TaMnP [Pnma, no. 62] | r²SCAN | net spin moment 0.00 μB/atom
Ca₃AgZn₂ [P4/mmm, no. 123] | r²SCAN | C_abs/V of a small sphere in water (400–700 nm) 39 μm²/μm³ | C_abs/V of a small sphere in water (700–1350 nm) 4.2 μm²/μm³
Na₄SeS [I4₁/amd, no. 141] | r²SCAN+rVV10 | mean atoms-in-molecules (AIM) basin volume for Na 10.3 Å³ | mean atoms-in-molecules (AIM) basin volume for Se 54.2 Å³ | mean atoms-in-molecules (AIM) basin volume for S 49.0 Å³
Cs₂Sn₂O₃ [I2₁3, no. 199] | r²SCAN+rVV10 | heat of formation -1.63 eV per atom